DFT (PBEsol) run on Q³ α-cristobalite SiO2(101) surface (4.9 SiOH nm⁻²), band of the O-H stretch of hydrogen-bonded OH bonded to Si (the 3rd highest in wavenumber of 3 such; one mode per cell) at the reacting site after the step O-SiMe3* + Sn(NMe2)4 → O-Sn(NMe2)3* + SiMe3(NMe2) (earlier: SiMe3(NMe2) binds at O-H and loses NMe2 as HNMe2), 1.6 nm² cell (remark: not checked against measurements; the product may have lower forms; rough, from few k-points) finished: in-plane infrared intensity Ix + Iy per cell = 2200 km/mol